Ag2GaAlS4 (I-4), neutral S vacancy, 32-atom cell / GGA-PBEsol / calculated widest gap near the Fermi level: 1.319 eV / calculated gap between filled and empty levels: 1.319 eV
Cd2TeSe (P-4m2, No. 115), indium atom occupying a cadmium lattice site, 1 of 16 replaced / PBE+D4 / calculated widest gap near the Fermi level: 0.289 eV / calculated gap between filled and empty levels: 0.000 eV